DFT results

transition-state theory with Eckart tunneling on r2SCAN-D4//ωB97X-D3(BJ) gives the gas-phase reaction C6H5NH2 + Si(NH2)(OSiH3)3 → NH3 + Si(OSiH3)3(NHC6H5) (second reactant: a molecular model of an amino group on oxide; surface modeled: silicon oxynitride) (remark: not checked against measurements) a log10 k_HPL at 100 °C (k in cm³/molecule/s) of -32.5, a log10 k_HPL at 200 °C (k in cm³/molecule/s) of -29.5, a log10 k_HPL at 300 °C (k in cm³/molecule/s) of -27.5 and a log10 k_HPL at 400 °C (k in cm³/molecule/s) of -26.1.
transition-state theory with Eckart tunneling on r2SCAN-D4//ωB97X-D3(BJ) (ωB97X-V for some structures) gives the gas-phase insertion WF6 + SiF2 → W(SiF3)F5 (remark: the same calculation in ωB97M-V missed its lab check on rates; may be far slower at low pressure) a log10 k_HPL at 100 °C (k in cm³/molecule/s) of -19.7, a log10 k_HPL at 200 °C (k in cm³/molecule/s) of -18.4, a log10 k_HPL at 300 °C (k in cm³/molecule/s) of -17.6 and a log10 k_HPL at 400 °C (k in cm³/molecule/s) of -17.0.
transition-state theory with Eckart tunneling on PW6B95-D3(BJ)//ωB97X-D3(BJ) predicts that the gas-phase protolysis Ir(EtCp)(cod) + HCl → Ir(cod)Cl + EtCpH (EtCpH: 1-ethylcyclopentadiene, cod: 1,5-cyclooctadiene) (remark: the same calculation in ωB97M-V missed its lab check on rates) has a log10 k_HPL at 100 °C (k in cm³/molecule/s) of -26.7, a log10 k_HPL at 200 °C (k in cm³/molecule/s) of -23.9, a log10 k_HPL at 300 °C (k in cm³/molecule/s) of -22.1 and a log10 k_HPL at 400 °C (k in cm³/molecule/s) of -20.8.
transition-state theory with Eckart tunneling on PW6B95-D3(BJ)//ωB97X-D3(BJ) gives the gas-phase ligand exchange Mo(CH2CHCH2)Cp(CO)2 + AlH3 → MoHCp(CO)2 + AlH2(CH2CHCH2) (remark: not checked against measurements; one step's saddle wasn't found in DFT; the pair may be trapped as a complex) a log10 k_HPL at 100 °C (k in cm³/molecule/s) of -23.5, a log10 k_HPL at 200 °C (k in cm³/molecule/s) of -20.0, a log10 k_HPL at 300 °C (k in cm³/molecule/s) of -18.4 and a log10 k_HPL at 400 °C (k in cm³/molecule/s) of -17.5.
transition-state theory with Eckart tunneling on ωB97M-V//ωB97X-D3(BJ) gives the gas-phase reaction HfCl4 + Si(OCH3)(OSiH3)3 → Hf(OSi(OSiH3)3)Cl3 + CH3Cl (second reactant: a molecular model of a methoxy group; surface modeled: silica) (remark: not checked against measurements; another of the model's groups binds in the highest saddle, which may lie too low) a log10 k_HPL at 100 °C (k in cm³/molecule/s) of -36.0, a log10 k_HPL at 200 °C (k in cm³/molecule/s) of -31.9, a log10 k_HPL at 300 °C (k in cm³/molecule/s) of -29.2 and a log10 k_HPL at 400 °C (k in cm³/molecule/s) of -27.2.
transition-state theory with Eckart tunneling on ωB97M-V//ωB97X-D3(BJ) gives the exchange reaction HfI₄(g) + Al(CH₃)₃(g) → Hf(CH₃)I₃(g) + Al(CH₃)₂I(g) (remark: not checked against measurements; a lower saddle may exist; one step's saddle wasn't found in DFT; overstated, as the saddle lies below the reactants) a log10 k_HPL at 100 °C (k in cm³/molecule/s) of -14.9, a log10 k_HPL at 200 °C (k in cm³/molecule/s) of -14.8, a log10 k_HPL at 300 °C (k in cm³/molecule/s) of -14.7 and a log10 k_HPL at 400 °C (k in cm³/molecule/s) of -14.5.
transition-state theory with Eckart tunneling on PW6B95-D3(BJ)//ωB97X-D3(BJ) predicts that the formation of CH₃Si(CH₃)₂SiH₃ from SiH(CH₃)₃ and SiH₂ via gas-phase insertion (remark: the same calculation in ωB97M-V missed its lab check on rates; in ωB97M-V at 300 °C it's limited by collisions, so only an upper bound; a lower saddle may exist; overstated, as the saddle lies below the reactants; may be far slower at low pressure) has a log10 k_HPL at 100 °C (k in cm³/molecule/s) of -9.3, a log10 k_HPL at 200 °C (k in cm³/molecule/s) of -9.3, a log10 k_HPL at 300 °C (k in cm³/molecule/s) of -9.2 and a log10 k_HPL at 400 °C (k in cm³/molecule/s) of -9.2.
transition-state theory with Eckart tunneling on PBE0-D3(BJ)//ωB97X-D3(BJ) predicts that the exchange reaction MoCl₅(g) + SiH(CH₃)₃(g) → MoHCl₄(g) + SiCl(CH₃)₃(g) (remark: not checked against measurements) has a log10 k_HPL at 100 °C (k in cm³/molecule/s) of -16.7, a log10 k_HPL at 200 °C (k in cm³/molecule/s) of -16.4, a log10 k_HPL at 300 °C (k in cm³/molecule/s) of -16.1 and a log10 k_HPL at 400 °C (k in cm³/molecule/s) of -15.9.
transition-state theory with Eckart tunneling on r2SCAN-D4//ωB97X-D3(BJ) gives the exchange reaction PtCl₂(CO)₂(g) + SiH₂Cl₂(g) → PtHCl(CO)₂(g) + SiHCl₃(g) (remark: not checked against measurements) a log10 k_HPL at 100 °C (k in cm³/molecule/s) of -29.2, a log10 k_HPL at 200 °C (k in cm³/molecule/s) of -26.3, a log10 k_HPL at 300 °C (k in cm³/molecule/s) of -24.3 and a log10 k_HPL at 400 °C (k in cm³/molecule/s) of -22.9.
transition-state theory with Eckart tunneling on PBE0-D3(BJ)//ωB97X-D3(BJ) gives the exchange reaction Al(CH₃)₂Cl(g) + Si₂H₆(g) → AlH(CH₃)₂(g) + SiH₃SiH₂Cl(g) (remark: not checked against measurements) a log10 k_HPL at 100 °C (k in cm³/molecule/s) of -24.3, a log10 k_HPL at 200 °C (k in cm³/molecule/s) of -22.2, a log10 k_HPL at 300 °C (k in cm³/molecule/s) of -20.8 and a log10 k_HPL at 400 °C (k in cm³/molecule/s) of -19.8.
transition-state theory with Eckart tunneling on PW6B95-D3(BJ)//ωB97X-D3(BJ) gives the gas-phase reaction Si(CH3)3(NHSi(CH3)3) + cyclo[OSiH2OSiH2OSiH2OSiH2] → Si(CH3)3(NHSiH2OSiH2OSiH2OSiH2OSi(CH3)3) (second reactant: a molecular model of a siloxane ring of four Si; surface modeled: silica) (remark: not checked against measurements) a log10 k_HPL at 100 °C (k in cm³/molecule/s) of -33.1, a log10 k_HPL at 200 °C (k in cm³/molecule/s) of -29.9, a log10 k_HPL at 300 °C (k in cm³/molecule/s) of -27.7 and a log10 k_HPL at 400 °C (k in cm³/molecule/s) of -26.2.
transition-state theory with Eckart tunneling on PW6B95-D3(BJ)//ωB97X-D3(BJ) predicts that the gas-phase reaction SiCl3(CH2CH2CH3) + cyclo[OSiH2OSiH2OSiH2] → SiCl2(CH2CH2CH3)(OSiH2OSiH2OSiH2Cl) (second reactant: a molecular model of a siloxane ring of three Si; surface modeled: silica) (remark: not checked against measurements; part of the path wasn't followed, so the barrier may be higher) has a log10 k_HPL at 100 °C (k in cm³/molecule/s) of -31.4, a log10 k_HPL at 200 °C (k in cm³/molecule/s) of -28.1, a log10 k_HPL at 300 °C (k in cm³/molecule/s) of -25.8 and a log10 k_HPL at 400 °C (k in cm³/molecule/s) of -24.2.
transition-state theory with Eckart tunneling on PBE0-D3(BJ)//ωB97X-D3(BJ) predicts that the gas-phase reaction HfCpCl3 + SiF(OSiH3)3 → HfCl3F + Si(OSiH3)3(cyclo[CHCHCHCHCH]) (second reactant: a molecular model of a fluoride; surface modeled: silica) (remark: not checked against measurements) has a log10 k_HPL at 100 °C (k in cm³/molecule/s) of -41.1, a log10 k_HPL at 200 °C (k in cm³/molecule/s) of -36.1, a log10 k_HPL at 300 °C (k in cm³/molecule/s) of -32.8 and a log10 k_HPL at 400 °C (k in cm³/molecule/s) of -30.4.
transition-state theory with Eckart tunneling on PBE0-D3(BJ)//ωB97X-D3(BJ) gives the gas-phase reaction MoOF4 + Si(OCH3)(OSiH3)3 → MoO(OSi(OSiH3)3)F3 + CH3F (second reactant: a molecular model of a methoxy group; surface modeled: silica) (remark: not checked against measurements) a log10 k_HPL at 100 °C (k in cm³/molecule/s) of -43.9, a log10 k_HPL at 200 °C (k in cm³/molecule/s) of -38.0, a log10 k_HPL at 300 °C (k in cm³/molecule/s) of -34.1 and a log10 k_HPL at 400 °C (k in cm³/molecule/s) of -31.3.
transition-state theory with Eckart tunneling on r2SCAN-D4//ωB97X-D3(BJ) gives the gas-phase abstraction TiCpCl3 + CH3 → TiCpCl2 + CH3Cl (remark: not checked against measurements) a log10 k_HPL at 100 °C (k in cm³/molecule/s) of -17.3, a log10 k_HPL at 200 °C (k in cm³/molecule/s) of -16.5, a log10 k_HPL at 300 °C (k in cm³/molecule/s) of -15.9 and a log10 k_HPL at 400 °C (k in cm³/molecule/s) of -15.5.
transition-state theory with Eckart tunneling on r2SCAN-D4//ωB97X-D3(BJ) predicts that the protolysis reaction TaCl₅(g) + HN(CH₃)₂(g) → Ta(N(CH₃)₂)Cl₄(g) + HCl(g) (remark: the same calculation in ωB97M-V missed its lab check on rates; the pair may be trapped as a complex) has a log10 k_HPL at 100 °C (k in cm³/molecule/s) of -19.0, a log10 k_HPL at 200 °C (k in cm³/molecule/s) of -18.0, a log10 k_HPL at 300 °C (k in cm³/molecule/s) of -17.3 and a log10 k_HPL at 400 °C (k in cm³/molecule/s) of -16.8.
transition-state theory with Eckart tunneling on r2SCAN-D4//ωB97X-D3(BJ) gives the gas-phase reaction Al(CH3CH(CH3)O)(CH3)2 + SiF(OH)(OSiH3)2 → Al(OSiF(OSiH3)2)(CH3CH(CH3)O)(CH3) + CH4 (second reactant: a molecular model of a silanol beside a fluoride; surface modeled: silica) (remark: not checked against measurements; overstated, as the saddle lies below the reactants) a log10 k_HPL at 100 °C (k in cm³/molecule/s) of -12.6, a log10 k_HPL at 200 °C (k in cm³/molecule/s) of -13.8, a log10 k_HPL at 300 °C (k in cm³/molecule/s) of -14.6 and a log10 k_HPL at 400 °C (k in cm³/molecule/s) of -15.1.
transition-state theory with Eckart tunneling on PBE0-D3(BJ)//ωB97X-D3(BJ) predicts that the gas-phase oxidative addition Ir(EtCp) + CH3OH → IrH(CH3O)(EtCp) (remark: the same calculation in ωB97M-V missed its lab check on rates; needs a change of spin, so may be far slower; overstated, as the saddle lies below the reactants; may be far slower at low pressure; strong spin-orbit coupling is left out) has a common logarithm of the limiting high-pressure second-order rate constant in cm³/(molecule·s) at 100 °C via the singlet pathway of -9.4, a common logarithm of the limiting high-pressure second-order rate constant in cm³/(molecule·s) at 200 °C via the singlet pathway of -9.4, a common logarithm of the limiting high-pressure second-order rate constant in cm³/(molecule·s) at 300 °C via the singlet pathway of -9.6 and a common logarithm of the limiting high-pressure second-order rate constant in cm³/(molecule·s) at 400 °C via the singlet pathway of -10.3.
transition-state theory with Eckart tunneling on PBE0-D3(BJ)//ωB97X-D3(BJ) predicts that the gas-phase ligand exchange MoO2I2 + Zn(C2H5)2 → MoO2(C2H5)I + Zn(C2H5)I (remark: not checked against measurements) has a log10 k_HPL at 100 °C (k in cm³/molecule/s) of -16.9, a log10 k_HPL at 200 °C (k in cm³/molecule/s) of -16.8, a log10 k_HPL at 300 °C (k in cm³/molecule/s) of -16.7 and a log10 k_HPL at 400 °C (k in cm³/molecule/s) of -16.6.
transition-state theory with Eckart tunneling on PBE0-D3(BJ)//ωB97X-D3(BJ) predicts that the gas-phase proton-transfer reaction SiH₂Cl₂ + N₂H₄ → SiH₂ClNHNH₂ + HCl (remark: the same calculation in ωB97M-V missed its lab check on rates) has a log10 k_HPL at 100 °C (k in cm³/molecule/s) of -16.9, a log10 k_HPL at 200 °C (k in cm³/molecule/s) of -16.3, a log10 k_HPL at 300 °C (k in cm³/molecule/s) of -15.9 and a log10 k_HPL at 400 °C (k in cm³/molecule/s) of -15.6.
transition-state theory with Eckart tunneling on ωB97M-V//ωB97X-D3(BJ) gives the exchange reaction PtCl₂(CO)₂(g) + BH₃(g) → PtHCl(CO)₂(g) + BH₂Cl(g) (remark: not checked against measurements; overstated, as the saddle lies below the reactants) a log10 k_HPL at 100 °C (k in cm³/molecule/s) of -12.1, a log10 k_HPL at 200 °C (k in cm³/molecule/s) of -12.3, a log10 k_HPL at 300 °C (k in cm³/molecule/s) of -12.5 and a log10 k_HPL at 400 °C (k in cm³/molecule/s) of -12.6.
transition-state theory with Eckart tunneling on ωB97M-V//ωB97X-D3(BJ) predicts that the gas-phase reaction WCl5 + cyclo[NHSiH2NHSiH2] → W(cyclo[NSiH2NHSiH2])Cl4 + HCl (second reactant: a molecular model of a silazane ring of two Si; surface modeled: silicon nitride) (remark: not checked against measurements; a structure keeps a stray imaginary mode; overstated, as the saddle lies below the reactants; strong spin-orbit coupling is left out) has a log10 k_HPL at 100 °C (k in cm³/molecule/s) of -13.3, a log10 k_HPL at 200 °C (k in cm³/molecule/s) of -13.7, a log10 k_HPL at 300 °C (k in cm³/molecule/s) of -13.9 and a log10 k_HPL at 400 °C (k in cm³/molecule/s) of -14.0.
transition-state theory with Eckart tunneling on CCSD(T)//ωB97X-D3(BJ) gives the gas-phase protolysis SiHCl3 + CH3OH → SiCl3OCH3 + H2 (remark: the same calculation in ωB97M-V missed its lab check on rates) a log10 k_HPL at 100 °C (k in cm³/molecule/s) of -31.3, a log10 k_HPL at 200 °C (k in cm³/molecule/s) of -27.8, a log10 k_HPL at 300 °C (k in cm³/molecule/s) of -25.5 and a log10 k_HPL at 400 °C (k in cm³/molecule/s) of -23.8.
transition-state theory with Eckart tunneling on r2SCAN-D4//ωB97X-D3(BJ) gives gas-phase abstraction from SiH₃N(CH₃)₂ by atomic hydrogen to form SiH₃N(CH₂)(CH₃) and H₂ a log10 k_HPL at 100 °C (k in cm³/molecule/s) of -9.0, a log10 k_HPL at 200 °C (k in cm³/molecule/s) of -9.2, a log10 k_HPL at 300 °C (k in cm³/molecule/s) of -9.4 and a log10 k_HPL at 400 °C (k in cm³/molecule/s) of -9.5.